First-principles data

Within HSE06 hybrid DFT, the (0 1 0) face of Hg3SeTe2 (Imm2, no. 44) (13.6 Å thick film) is found to have a calculated band gap of 0.76 eV.
La8P4Se3 (C2/m, no. 12) was studied in PET-OMat-S (machine-learned potential), where its elastic Debye temperature equals 261.9 K.
Within r2SCAN meta-GGA, a neutral B interstitial in Zr2Sn (I4/mcm) (24-atom cell) is found to have a largest shift of a host atom of 0.325 Å.
Te_I (next to 2 Ca and 1 Sr) in a sheet of Sr2CaI6 (on 1 of 18 sublattice sites) was studied in r2SCAN+rVV10, where its electron affinity equals 5.17 eV.